Computed values

PET-MAD-S 1.6 (machine-learned potential) run on YScO3 [P63/mmc], +2.4% biaxial strain in the (10-10) plane finished: cell volume per atom = 13.8 Å3/atom
DFT-PBE run on wurtzite MgTe [P63mc] finished: calculated E_g^dir = 2.634 eV; vs expt.: band gap 3.49 eV (β, wurtzite, direct)
DFT-r2SCAN run on cubic PbTiO3 [Pm-3m], started as Pm-3m finished: energy difference ΔE with respect to the P4mm phase = 21.85 meV per atom
DFT-PBE run on PtNi3AuZn3 [P-4m2], -0.8% biaxial strain in the (100) plane finished: total energy per atom referenced to zero strain = 0.925 meV per atom, direction-averaged in-plane stress σ_ip (positive for tension) = -1.402 GPa
SCAN run on defect chalcopyrite Ga2HgS4 [I-4] finished: calculated E_g^dir = 2.087 eV; vs expt.: smallest direct gap 2.84 eV
MACE-MPA-0 (machine-learned potential) run on Al2BaO6Pb [R32] (remark: without LO-TO splitting) finished: highest-frequency Γ mode without LO–TO splitting = 642 cm^-1
rev-vdW-DF2 run on Ge2Al2Te5 [P-3m1] finished: cell volume per atom = 27.2 Å3/atom
DFT-PBEsol run on HfTi3Se8 [Cm] finished: mean distance between the selenium site and the 3 closest atoms = 2.555 angstrom
DFT (LDA) run on tetragonal FeS, at the lattice parameters of FeSe (remark: doubtful) finished: calculated band gap = 0.00 eV; vs expt.: FeS (P-62c): band gap 0.1 eV (p-type)
PBE0 run on LiCu3Al4O8 [C2], -1.5% biaxial strain in the (010) plane finished: calculated E_g^dir = 3.911 eV
DFT-PBE run on CrFe4Sb10 [P2/m] finished: magnetization M = 0.38 μ_B/atom
PET-OMAD-S (machine-learned potential) run on Au2In3Sb [R3m] finished: lowest Γ-point phonon frequency excluding acoustic modes (imaginary reported as negative) = 22.29 cm^-1
DFT-PBEsol run on Ni2In3 [P-3m1], +1.5% biaxial strain in the (11-20) plane finished: DOS within ~0.2 eV of E_F = 0.330 states/eV per atom, direction-averaged in-plane stress σ_ip (positive for tension) = 2.717 GPa
DFT-r2SCAN run on As3Ga4P [Amm2], -3% isotropic strain within the (001) plane finished: maximum first-shell P–neighbour separation r_max = 2.371 angstrom, strain perpendicular to the (001) plane = 2.517 %
DFT-PBE run on Cl2CuNa [P3m1] finished: cell volume per atom = 24.4 Å3/atom
PBE+D3(BJ) run on Na2Se3 [Cmc21] finished: ΔE_f = -0.73 eV per atom